First-principles data

crystal	space group	system	method	remark	result
Ca2Pt2Al	Immm, No. 71	+0.75% axial strain in the [001] direction	r²SCAN	-	lattice constant a 4.118 angstrom; unit cell dimension b 5.703 angstrom; lattice constant c 9.104 angstrom; crystal density 7.724 g/cm^3; average nearest-neighbour interatomic distance 2.734 angstrom; minimum first-shell distance around Al 2.514 angstrom
CoNiP	P4/nmm, No. 129	+3% (100) biaxial strain	HSE	-	calculated bandgap energy 0.00 eV
ScCr2AlO6	R3	-0.8% uniaxial strain along [0001]	MGGAC	-	net magnetic moment μ 0.60 μ_B/atom
La2In2O4I3Br	I4mm, No. 107	-	DSH	-	calculated minimum direct energy gap 2.054 eV
VWMnGe	F-43m	-	SOGGA	not the ground state; doubtful	c44 93.67 GPa; Poisson's ratio from the Hill-averaged bulk and shear moduli 0.386; polycrystalline P-wave velocity 5.392 km s⁻¹; polycrystalline transverse sound velocity 2.325 km s⁻¹; Debye temperature from elastic constants 332.0 K
Fe4PtAl5	P4/mmm, No. 123	-	rMS-RPBEl	-	net magnetic moment μ 0.16 μ_B/atom
C3H3BrN2O3	P2_1/m, No. 11	-	rVV10	-	calculated bandgap energy 2.87 eV
Ga4AlP2As3	Imm2	-	r2SCAN+rVV10	-	atomic volume 21.6 Å³ per atom
URh2Sn2	I4/mmm, No. 139	-	HSE	not the ground state	density of states N(E) averaged over approximately E_F ± 0.4 eV 0.381 states/eV per atom; maximum spin magnetic moment on a single atom 2.906 μB
Cs2Li2ZrSe4	C222, No. 21	-	GGA-PBEsol	-	bulk modulus B 17 GPa
Co5PtAl6	Cmmm, No. 65	-	PET-OMat-S (machine-learned potential)	without LO-TO splitting	highest phonon wavenumber at q = 0 (without LO–TO splitting) 387 1/cm
Ti3ZrC3	Cmcm, No. 63	keeping the Ti3VC3 lattice	r²SCAN	-	bulk modulus B 291 GPa